Simulation summary

crystal & symmetry & system & theory & result \\
\hline
WSeTe & Pmmn & P substituting for Se, 1 in 8 & r²SCAN+rVV10 & computed largest E$_g$ near the Fermi energy 0.528 eV; computed energy of the lowest unoccupied state relative to the highest occupied state 0.000 eV \\
In3GaAl4N8 & Pm & neutral N vacancy (site 1 of 8), 32-atom cell & MS-PBEl & computed largest E$_g$ near the Fermi energy 2.215 eV; computed energy of the lowest unoccupied state relative to the highest occupied state 0.000 eV \\
NiPt$_4$Fe$_4$ & No. 139 & - & PET-OMat-S (machine-learned potential) & atomic volume 13.7 Å³ per atom \\
InSiTe$_3$ & No. 162 & indium-site tantalum, 1 out of 6 & r²SCAN+rVV10 & a-axis length 7.099 Å; c lattice constant 7.079 Å; average distance from the impurity site to the 6 nearest atoms 2.821 Å; volume change per atom -1.561 % \\